Simulation summary

Within rVV10, the In_Ga⁰ defect (next to 1 Ga and 3 Se) in ordered In₀.₃₇₅Ga₀.₆₂₅Te₀.₅Se₀.₅ (space group Pm) (relative to the pure elements, supercell of 32 atoms) is found to have a formation energy of 0.08 eV. Within HSE06, the V_Zr⁰ defect (site 1 of 2) in C₄NbZr₃ (space group Cmmm) (relative to the pure elements, supercell of 32 atoms) (remark: doubtful: it includes the strain energy of another functional's geometry) is found to have a formation energy of 8.31 eV. Within rMS-RPBEl, the V_B⁰ defect in B₂CaPt₆ (space group P3̄1m) (relative to the pure elements, supercell of 27 atoms) (remark: doubtful: it includes the strain energy of another functional's geometry) is found to have a formation energy of 2.11 eV. Within WC, the V_Ta⁰ defect in Ge₂TaTi₂Zr (space group P4mm) (relative to the pure elements, supercell of 24 atoms) (remark: doubtful: it includes the strain energy of another functional's geometry) is found to have a formation energy of 2.86 eV.